DFT (r2SCAN) run on RuAl [Pm-3m, cubic], unsupported (111) film with a thickness of 1.12 nm, made, 13 atomic layers, both faces Al-terminated, with 6.5 F atoms/nm² adsorbed in an ordered layer on the top face (remark: not checked against measurements) finished: adsorption energy per F atom (against ½ F2, negative if bound, without zero-point energy) = -4.29 eV
PBEsol on rescaled r2SCAN geometries run on NbAs [I41md, tetragonal], unsupported (112) film with a thickness of 1.13 nm, made, 10 atomic layers, unlike faces with the top one Nb-terminated, with 3.2 F atoms/nm² adsorbed in an ordered layer on the top face (remark: not checked against measurements) finished: adsorption energy per F atom (against ½ F2, negative if bound, without zero-point energy) = -4.73 eV
PBEsol on rescaled r2SCAN geometries run on NiSi [Pnma, orthorhombic], unsupported (001) film with a thickness of 1.11 nm, made, 16 atomic layers, both faces Si-terminated and cut 0.59 Å above the next Ni layer, with 5.9 F atoms/nm² adsorbed in an ordered layer on the top face (remark: not checked against measurements) finished: adsorption energy per F atom (against ½ F2, negative if bound, without zero-point energy) = -4.42 eV
RPBE on rescaled r2SCAN geometries run on Nb [Im-3m, cubic], unsupported (110) film with a thickness of 1.17 nm, made, 5 atomic layers, with 6.4 F atoms/nm² adsorbed in an ordered layer on the top face (remark: not checked against measurements) finished: adsorption energy per F atom (against ½ F2, negative if bound, without zero-point energy) = -4.32 eV